First-principles data

Crystal  Method  Remark  Result
P-3m1 BaMg2Sb2(0001) on P63/mmc BN(0001)  r2SCAN+rVV10  -  ideal work of separation (W_sep) 0.308 J/m2; minimum interfacial distance 3.10 Å; interfacial dipole shift 0.877 eV
P63/mmc Mg(0001) on Fd-3m La2Hf2O7(110)  r2SCAN+rVV10  this method failed a lab check: work of separation  ideal work of separation (W_sep) 0.557 J/m2
P-3m1 Ti2O(0001) on Fm-3m Cu(110), fit 3  r2SCAN+rVV10  -  ideal work of separation (W_sep) 4.07 J/m2; minimum interfacial distance 2.50 Å; contact potential difference Φ(Ti2O) − Φ(Cu) 0.255 eV
Fm-3m SrSe(100) on R-3m Ca2PI(10-14)  r2SCAN+rVV10  -  ideal work of separation (W_sep) 0.998 J/m2; minimum interfacial distance 2.95 Å; interfacial dipole shift -0.537 eV
Cmcm HfSi2(010)/Fm-3m Cu(111) junction, coincidence cell 3  r2SCAN+rVV10  -  ideal work of separation (W_sep) 3.22 J/m2; minimum interfacial distance 2.25 Å; contact potential difference Φ(HfSi2) − Φ(Cu) -0.554 eV
R-3m Bi2Te2Se(0001) on R3m InGaZnO4(11-20)  r2SCAN+rVV10  -  ideal work of separation (W_sep) 0.426 J/m2; minimum interfacial distance 3.02 Å; interfacial dipole shift -0.612 eV
Pm-3m YPd3(111)/R-3m Sb2Te3(0001) junction  r2SCAN+rVV10  this method failed a lab check: work of separation  ideal work of separation (W_sep) 1.37 J/m2
I4/mmm In(101) on P63/mmc MnAs(10-11), fit 2  r2SCAN+rVV10  -  ideal work of separation (W_sep) 1.42 J/m2; minimum interfacial distance 2.73 Å; contact potential difference Φ(In) − Φ(MnAs) 0.526 eV
P42/nmc ZrO2(101)/P63/mmc WS2(0001) junction  r2SCAN+rVV10  -  ideal work of separation (W_sep) 0.349 J/m2; minimum interfacial distance 2.91 Å; interfacial dipole shift 0.0139 eV
Pd(111) on a tetragonal zirconia-structured ZrO2(001) substrate  r2SCAN+rVV10  this method failed a lab check: a work of adhesion's change between two substrates  separation work 1.22 J/m2; adhesion work (no more than twice the surface energy of the metal) 1.22 J/m2; equilibrium contact angle 111 deg
R3m ZrCl2(0001) on Pm-3m CsPbBr3(100), fit 2  r2SCAN+rVV10  -  ideal work of separation (W_sep) 0.232 J/m2; minimum interfacial distance 3.49 Å; interfacial dipole shift -0.177 eV
Pnma LaGaO3(100)/Fm-3m AgCl(110) junction  r2SCAN+rVV10  -  ideal work of separation (W_sep) 1.21 J/m2; minimum interfacial distance 2.15 Å; interfacial dipole shift 0.250 eV